DFT results

With r2SCAN meta-GGA, we obtain for the NbZn2(10-13) surface [P63/mmc] a surface energy of 2.09 J/m2.
With r2SCAN meta-GGA, we obtain for the (110) surface of B2 NiAl [Pm-3m] (no spin) a surface energy of 1.78 J/m2.
Calculations on the BPH6(12-32) surface [R3] with r²SCAN+rVV10 yield a surface energy of 0.32 J/m2.
With r²SCAN+rVV10, we obtain for the (001) surface of (ClO2)PF6 [C2/c] (remark: perhaps lowered by a distortion) a surface energy of 0.51 J/m2.
With r2SCAN meta-GGA, we obtain for the HfTaCo(310) surface [P4/mbm] (no spin) a surface energy of 2.38 J/m2.
With r2SCAN meta-GGA, we obtain for the chalcopyrite-type BeSiP2(100) surface a surface energy of 1.36 J/m2.
With r2SCAN meta-GGA, we obtain for the Ge2AsO6(210) surface [P42/mnm] (remark: perhaps lowered by a distortion) a surface energy of 0.44 J/m2.
With r2SCAN meta-GGA, we obtain for the (301) surface of CsKHfMoN4 [P213] a surface energy of 1.38 J/m2.
Calculations on the HgZn3BeSe5(130) surface [P1] with r²SCAN+rVV10 yield a surface energy of 0.51 J/m2.
With r²SCAN+rVV10, we obtain for the ZnB2Se4(101) surface [I-4] (remark: may be polar) a surface energy of 0.64 J/m2.
Calculations on the KInSb4(001) surface [C2] with r²SCAN+rVV10 yield a surface energy of 0.28 J/m2.
With r2SCAN meta-GGA, we obtain for the BaNiF6(11-20) surface [R-3m] (no spin) a surface energy of 0.30 J/m2.
With r2SCAN meta-GGA, we obtain for the TiV2W(331) surface [Fm-3m] a surface energy of 2.54 J/m2.
With r2SCAN meta-GGA, we obtain for the LaAgSe2(11-1) surface [P21/c] a surface energy of 0.49 J/m2.
With r2SCAN meta-GGA, we obtain for the BaIn2O4(010) surface [Pna21] a surface energy of 0.88 J/m2.
With r2SCAN meta-GGA, we obtain for the ZrSi2(201) surface [P42/nmc] a surface energy of 1.76 J/m2.
With r2SCAN meta-GGA, we obtain for the Ba2SrPd2(02-21) surface [R-3] (remark: perhaps lowered by a distortion) a surface energy of 0.48 J/m2.
With r²SCAN+rVV10, we obtain for the ordered Mg0.5Cd0.5Sb2(010) surface [F222] a surface energy of 0.53 J/m2.
With r2SCAN meta-GGA, we obtain for the CoFe2S3(051) surface [Imm2] (remark: perhaps lowered by a distortion) a surface energy of 0.59 J/m2.
Calculations on the (211) surface of RhCuAl2 [Fm-3m] with r2SCAN meta-GGA yield a surface energy of 1.77 J/m2.
With r2SCAN meta-GGA, we obtain for the CaZn2In2(100) surface [I4/mmm] a surface energy of 0.80 J/m2.
With r²SCAN+rVV10, we obtain for the PF3(11-21) surface [P63mc] a surface energy of 0.11 J/m2.
With r2SCAN meta-GGA, we obtain for the YB12(210) surface [Fm-3m] a surface energy of 3.09 J/m2.
Calculations on the Hf2Si3(112) surface [I-4m2] with r²SCAN+rVV10 yield a surface energy of 1.91 J/m2.